ErPt2/H-terminated diamond (111) stack; r2SCAN with HSE06 band edges (remark: this method failed its lab check; 4f levels left out); n-SBH 4.13 eV; p-SBH 1.17 eV
ErMg (100)/LaCuO2 (01-12); r2SCAN+rVV10 with HSE06 band edges (remark: this method failed a lab check: a barrier's change between two metals on one substrate; 4f levels left out); n-SBH 0.51 eV; p-SBH 3.30 eV
GaN covered by a-Lu0.6Zr0.4O1.7; r2SCAN with hybrid band edges (remark: a learned potential made the glass; this method failed a lab check: barrier for electrons); conduction-band edge of Lu0.6Zr0.4O1.7 above that of GaN 1.428 eV
WN (10-10)/AlP (110); r2SCAN+rVV10 with HSE06 band edges (remark: this method failed a lab check: a barrier's change between two metals on one substrate); n-SBH 0.61 eV; p-SBH 1.66 eV
rutile-structured SnO2 (110) with a Re (0001) overlayer; r2SCAN+rVV10 with HSE06 band edges; n-SBH -0.14 eV
MoSi2 (110)/InSe (0001) (P-6m2); r2SCAN+rVV10 with HSE06 band edges (remark: this method failed a lab check: a barrier's change between two metals on one substrate); n-SBH -0.13 eV; p-SBH 1.23 eV
Lu5Si3/AlGaN2 (0001) stack; r2SCAN with HSE06 band edges (remark: this method failed its lab check); n-SBH 0.93 eV; p-SBH 3.25 eV
YB4 (100)/Sc2O2S (0001); r2SCAN+rVV10 with HSE06 band edges (remark: this method failed a lab check: a barrier's change between two metals on one substrate); n-SBH 0.89 eV; p-SBH 2.35 eV
GaP covered by a-Ti0.8Nd0.2O1.9; r2SCAN with hybrid band edges (remark: a learned potential made the glass; this method failed its lab check; 4f levels left out); conduction-band edge of Ti0.8Nd0.2O1.9 above that of GaP 0.307 eV; valence-band edge of GaP above that of Ti0.8Nd0.2O1.9 2.226 eV
TbMg (111)/ScBO3 (10-11); r2SCAN+rVV10 with HSE06 band edges (remark: this method failed a lab check: a barrier's change between two metals on one substrate; 4f levels left out); n-SBH 0.84 eV; p-SBH 5.48 eV
AlB2 (10-11)/ZrOS (110); r2SCAN+rVV10 with HSE06 band edges (remark: this method failed a lab check: a barrier's change between two metals on one substrate); n-SBH 0.77 eV; p-SBH 2.71 eV
fcc Co (111)/SrHBr (001); r2SCAN+rVV10 with HSE06 band edges (remark: this method failed a lab check: a barrier's change between two metals on one substrate); n-SBH 1.78 eV; p-SBH 2.99 eV
CuS/CdS (0001) stack; r2SCAN with HSE06 band edges (remark: this method failed its lab check); n-SBH 0.54 eV; p-SBH 1.62 eV
NbP (103)/hexagonal CdSe (10-10); r2SCAN+rVV10 with HSE06 band edges (remark: this method failed a lab check: a barrier's change between two metals on one substrate); n-SBH 0.17 eV; p-SBH 1.28 eV
Zr2Si/Si (111) stack, with segregated Ca; r2SCAN with HSE06 band edges (remark: this method failed its lab check); n-SBH 0.37 eV; p-SBH 0.75 eV
V3B4 (001)/NiCl2 (0001); r2SCAN+rVV10 with HSE06 band edges (remark: this method failed a lab check: a barrier's change between two metals on one substrate); n-SBH 1.18 eV; p-SBH 3.05 eV
Ag/CdSe (000-1) stack; r2SCAN with HSE06 band edges (remark: this method failed a lab check: a barrier's change between two contacts on one III–V crystal; this method failed a lab check: a barrier's change between two nitrides or other such compounds on Si or Ge); n-SBH -0.17 eV; p-SBH 1.58 eV [measured: Ag on CdSe: Schottky barrier for electrons = 0.43 eV (300 K, n-type, highest reported value)]
I4/mmm NbPd3(112) on Pmc21 InGaN2(010) [wurtzite (10-10)]; r2SCAN+rVV10 with HSE06 band edges (remark: this method failed a lab check: a barrier's change between two metals on one substrate); n-SBH -0.23 eV; p-SBH 1.83 eV
ScAl3 (110)/AgInS2 (110); r2SCAN+rVV10 with HSE06 band edges (remark: this method failed a lab check: a barrier's change between two metals on one substrate); n-SBH -0.13 eV; p-SBH 1.58 eV
PdSi/AlP (001) stack; r2SCAN with HSE06 band edges (remark: this method failed a lab check: a barrier's change between two contacts on one III–V crystal; this method failed a lab check: a barrier's change between two nitrides or other such compounds on Si or Ge); n-SBH 0.77 eV; p-SBH 1.49 eV
Pnma TiB(101) on Pmc21 AlGaN2(010) [wurtzite (10-10)]; r2SCAN+rVV10 with HSE06 band edges (remark: this method failed a lab check: a barrier's change between two metals on one substrate); n-SBH 1.34 eV; p-SBH 3.05 eV
Ca2N/monolayer SnS contact; r2SCAN+rVV10 with HSE06 band edges (remark: the sheet didn't stay whole; this method failed a lab check: a barrier's change between two contacts, against spectra); n-SBH 0.899 eV; p-SBH 1.239 eV
LaCu2 (10-10)/hexagonal ZnS (10-10) [4H polytype]; r2SCAN+rVV10 with HSE06 band edges (remark: this method failed a lab check: a barrier's change between two metals on one substrate); n-SBH 1.14 eV; p-SBH 2.30 eV
YGe3 (001)/RbHoS2 (0001); r2SCAN+rVV10 with HSE06 band edges (remark: this method failed a lab check: a barrier's change between two metals on one substrate; 4f levels left out); n-SBH 2.88 eV; p-SBH 0.27 eV
Ir (111)/monolayer arsenene contact; r2SCAN+rVV10 with HSE06 band edges (remark: this method failed a lab check: a barrier's change between two contacts, against spectra); n-SBH 0.917 eV; p-SBH 1.188 eV
YAu on Si(111); r2SCAN with HSE06 band edges (remark: this method failed its lab check); n-SBH 0.34 eV; p-SBH 0.78 eV
TiPdGe/InAlAs2 (110) stack; r2SCAN with HSE06 band edges (remark: this method failed its lab check); n-SBH 0.43 eV; p-SBH 0.93 eV
Ti2AlN (0001)/Ca5P3O12F (0001); r2SCAN+rVV10 with HSE06 band edges (remark: this method failed a lab check: a barrier's change between two metals on one substrate); n-SBH 2.02 eV; p-SBH 5.53 eV
Al substituting for Ge or Si at the NiSi0.5Ge0.5(010)/Si0.5Ge0.5(001) interface, 1.62×10¹⁴ atoms/cm²; DFT-r2SCAN (remark: the Fermi level reaches a band edge; an idealized interface; this method failed its lab check); Schottky barrier height for electrons 0.56 eV; hole barrier height 0.04 eV
Nb/AlGaSb2 (110) stack; r2SCAN with HSE06 band edges (remark: this method failed a lab check: a barrier's change between two contacts on one III–V crystal; this method failed a lab check: a barrier's change between two nitrides or other such compounds on Si or Ge); n-SBH 0.29 eV; p-SBH 0.55 eV
Ir2Si (100)/BaTe (100); r2SCAN+rVV10 with HSE06 band edges (remark: this method failed a lab check: a barrier's change between two metals on one substrate); n-SBH 0.76 eV; p-SBH 1.28 eV
ZrCr2/4H-SiC (0001) stack; r2SCAN with HSE06 band edges (remark: this method failed its lab check); n-SBH 1.02 eV; p-SBH 2.12 eV